Calculated properties

thallium protactinium tungsten oxide (TlPaWO$_6$) [No. 74] / r2SCAN / mean electron effective mass 0.97 electron masses
La2MgFeC [P4/mmm] / r2SCAN / electrons per atom (filled shells, La 5d) 2.5 / band centre from the Fermi level (filled shells, La 5d) -1.56 eV / electrons per atom (filled shells, La 4f) 0.2 / band centre from the Fermi level (filled shells, La 4f) -1.27 eV / electrons per atom (filled shells, Fe 3d) 6.6 / band centre from the Fermi level (filled shells, Fe 3d) -2.19 eV
FeCo$_5$Ga$_4$ intermetallic [No. 123] / r2SCAN / electrons per atom (filled shells, Ga 4p) 2.4 / band centre from the Fermi level (filled shells, Ga 4p) -4.59 eV
Sc11Ni4Cu9 [Cmmm] / r2SCAN / states at the Fermi level 0.67 per eV per atom
indium zirconium fluoride (In$_2$ZrF$_6$) [No. 12] / r2SCAN+rVV10 shifted to the HSE06 gap / refractive index at 589 nm (at 49° from c) 1.82 / refractive index at 589 nm (along b) 1.83 / refractive index at 589 nm (at 30° from a) 2.26
Sr$_3$Ag$_3$Sn intermetallic [No. 12] / r2SCAN / volume 31.3 Å³ per atom
Pt$_4$CuZnAl$_2$ intermetallic [No. 166] / r2SCAN / width of hyperbolic range 0.00 eV / mean interband ε2 from 800 to 2500 nm 14
ZnSbF6 [R-3] / r2SCAN (remark: metallic, and in good metals electrons carry most of the heat) / bulk over shear modulus 0.69 / longitudinal sound speed 3.16 km/s / transverse sound speed 2.22 km/s / mean sound speed 2.41 km/s / Debye temperature 295 K / minimum lattice thermal conductivity 0.71 W/(m K)